First-principles data

[DD-PBE0 on HSE06 geometries] alpha-Al2O3, Ir replacing Al, charge +2, spin 1, about C1 symmetry, nucleus: Al with 6 O at 1.81 to 2.04 Å, 2.89 Å from the atom with the most spin (remark: the isotropic part lacks core polarization): a_iso(²⁷Al) = 6.81 MHz, axial part b of the aluminum-27 hyperfine interaction (A∥ = A_iso + 2b) = 1.15 MHz
[r2SCAN on HSE06 geometries] aluminum nitride AlN, Ti replacing Al, charge -1, spin 1, about C3v symmetry, nucleus: Al with 4 N at 1.85 to 1.92 Å, 2.93 Å from the atom with the most spin, mean of 3 alike (remark: the isotropic part lacks core polarization): a_iso(²⁷Al) = 7.90 MHz, axial part b of the aluminum-27 hyperfine interaction (A∥ = A_iso + 2b) = 0.34 MHz